AM05 predicts that Nb6PtAl in Pm-3 has a mean density of states in a window of roughly ±0.2 eV centred on EF of 1.463 states/eV per atom.

r²SCAN+rVV10 predicts that LuCo4Au in F-43m has a computed energy band gap of 0.0 eV.

vdW-DF-cx predicts that Ti3TaAl2C2 in P3m1 has a ΔEf of -0.7 eV atom⁻¹.

HSE06 gives LaRuCoB2 in I-4m2 a ΔEf of -0.5 eV atom⁻¹.

HSE03 gives ScAgCd2 in Fm-3m a mean atomic volume of 20 Å^3/atom.

LDA gives SrSeS in Cmcm (remark: without LO-TO splitting) a top zone-centre optical mode of 334 cm^-1.

HSE06 gives MgCd4Se2Te3 in R3m (at 4 GPa) a lattice parameter along the a axis of 4.390 Å, a lattice parameter c of 53.79 Å, a volumetric mass density of 5.630 g cm⁻³, a mean NN distance of 2.664 Å, a d_min(Se–first shell) of 2.596 Å and a d_max from Se to its first coordination shell of 2.643 Å.

HSE12s gives Hf2ZrTaTi8 in C2/m a computed energy band gap of 0.0 eV.

GGA-PBEsol predicts that Sc2HfN3 in P-3m1 has a mean density of states in a window of roughly ±0.2 eV centred on EF of 0.174 states/eV per atom, a G_VRH of 180.2 GPa, an aggregate Young's modulus Y (VRH) of 430.0 GPa, an elastic stiffness coefficient c11 of 476.0 GPa, an elastic stiffness coefficient c12 of 111.3 GPa and an elastic stiffness coefficient c13 of 117.0 GPa.

SevenNet-l3i5 (machine-learned potential) predicts that SrLiAuGeS2Se2 in P1 has a Debye temperature ΘD from the average sound velocity of 168.9 K.

SG4 predicts that LaZrC in Pmmn has a mean atomic volume of 22 Å^3/atom.

r²SCAN gives BaAs3 in C2/m (+0.8% biaxial strain in the (001) plane) (remark: without LO-TO splitting) a top zone-centre optical mode of 249 cm^-1.

r²SCAN predicts that NbRhAl2 in P4/mmm has a mean atomic volume of 15 Å^3/atom.

r²SCAN predicts that MgCN2 in R-3m (under uniaxial strain of +3% in the [0001] direction) (remark: without LO-TO splitting) has a top zone-centre optical mode of 2146 cm^-1.

MS-B86bl gives Sr2PdAuN in P4/mmm (using the Sr2PdCuN cell parameters) a mean density of states in a window of roughly ±0.2 eV centred on EF of 0.316 states/eV per atom.

In experiments on unstrained AuAl2 (Fm-3m), the band gap is 0 eV (a metal, no gap). HSEsol+SOC predicts that purple plague (AuAl2) in Fm-3m (-1.5% biaxial strain in the (111) plane, other dimensions held) has a computed energy band gap of 0.0 eV.

r²SCAN gives SnSi5 in Imm2 (under uniaxial strain of -1.5% in the [001] direction) a mean atomic volume of 22 Å^3/atom.

SevenNet-l3i5 (machine-learned potential) predicts that La6Sn2ON in Fm-3m has a G_VRH of 17.29 GPa, an aggregate Young's modulus Y (VRH) of 47.55 GPa, an ω_max(Γ) of the simulation cell of 300.1 cm^-1, a La3SnO–La3SnN mixing energy (Pm-3m endmembers as reference) of -17.41 meV atom⁻¹, a Voigt-Reuss-Hill Poisson ratio ν_VRH of 0.375 and a longitudinal wave speed cL in a polycrystal of 3.549 km/s.

BEEF-vdW predicts that TiNbMoIr in F-43m has a mean atomic volume of 16 Å^3/atom.

LDA predicts that SrAg2GaSn in Imm2 has a mean atomic volume of 22 Å^3/atom.

r²SCAN gives Li4IrCu in I422 a ρλ along the c-axis of 14.55 10⁻¹⁶ Ω m².

EAM (force field) gives TaPt in P4/mmm (remark: doubtful: it relaxed to a cell whose proportions differ from the given one's by over 8%) an elastic stiffness coefficient c11 of 350.8 GPa, an elastic stiffness coefficient c12 of 91.95 GPa, an elastic stiffness coefficient c13 of 151.4 GPa, an elastic stiffness coefficient c33 of 243.7 GPa and an elastic stiffness coefficient c44 of 40.60 GPa.

DD-PBE0+SOC gives Ga4SiO4 in I-4 a computed energy band gap of 2.4 eV.

HSE06+D3(BJ) gives Zr3SSe5 in P3m1 a computed minimum direct band gap of 1.480 eV.

r²SCAN+rVV10 predicts that AlIn2GaO6 in P-6m2 (on the lattice of ScIn2GaO6) has a computed energy band gap of 1.8 eV.

HSE06 gives CaZrPbO5 in P-1 a computed energy band gap of 3.0 eV.

GGA-PBEsol gives Ca4Au4AsP3 in Imm2 (remark: without LO-TO splitting) a top zone-centre optical mode of 320 cm^-1.

r²SCAN predicts that CaRu2S5O in Cm has a mean density of states in a window of roughly ±0.4 eV centred on EF of 0.432 states/eV per atom, a G_VRH of 46.19 GPa, an aggregate Young's modulus Y (VRH) of 117.3 GPa, an ω_max(Γ) of the simulation cell of 511.6 cm^-1, a Voigt-Reuss-Hill Poisson ratio ν_VRH of 0.270 and a longitudinal wave speed cL in a polycrystal of 5.628 km/s.

PBE0 predicts that BiSbTe2S in P2/m has a computed energy band gap of 1.1 eV.

r²SCAN predicts that CsYSnCl6 in P312 has a mean atomic volume of 38 Å^3/atom.

r²SCAN predicts that NaBrF2 in P63/mmc (using the NaClF2 cell parameters) (remark: without LO-TO splitting) has a top zone-centre optical mode of 550 cm^-1.

optB88-vdW gives AlB2-type NbB2 in P6/mmm a mean atomic volume of 9 Å^3/atom.